Computed values

LiH$_4$PO$_5$ (P1)
functional: a learned potential, which relaxed it where DFT didn't
energy of formation from structural optimisation using only a machine-learning force field: -1.755 eV per atom